[rigid-ion Morse (force field)] Ba2SrO3 (Immm): bulk modulus = 62 GPa
[PET-OMat-S+D3(BJ) (machine-learned potential)] CdIn2SeTe3 (P1): bulk modulus = 28 GPa
[PBEsol] ScCo4Zn (F-43m): bulk modulus = 162 GPa
[PBEsol] ordered Zn0.25Hg0.75Se (Cm): bulk modulus = 52 GPa
[r2SCAN] Al5Cu (C2/m): bulk modulus = 102 GPa
[Stillinger-Weber (force field)] Zn3SSeTe (Imm2): bulk modulus = 86 GPa
[PBEsol] V2NAs (P63/mmc): bulk modulus = 224 GPa
[r2SCAN] Ir2Pt (P-3m1): bulk modulus = 337 GPa
[r2SCAN] Ni2Fe3 (Immm) (remark: doubtful: it relaxed to a cell whose proportions differ from the given one's by over 8%): bulk modulus = 183 GPa; vs experimental value: Fe0.60Ni0.40 (alloy, Fm-3m): bulk modulus 129 GPa (paramagnetic-state modulus)
[PET-OMAD-S (machine-learned potential)] InIrTiMg (F-43m): bulk modulus = 144 GPa
[PBEsol] ordered Pt3Si0.5Ge1.5 (C2/m): bulk modulus = 200 GPa
[PBEsol] Cu2ScYO2Se2 (P4mm): bulk modulus = 96 GPa
[PBEsol] LaMg4 (I4/m): bulk modulus = 37 GPa
[BEEF-vdW] V2Ni3 (I4/mmm): bulk modulus = 195 GPa
[PBEsol] Sc6Ga2O (Fm-3m): bulk modulus = 87 GPa
[PBEsol] ordered BeGeP1.5As0.5 (C2): bulk modulus = 86 GPa